First-principles data

[BEEF-vdW] MoS4W (space group #51) (remark: doubtful: it includes the strain energy of another functional's geometry): energy relative to the P-6m2 ordering with 0% unlike pairs = -2.227 meV atom⁻¹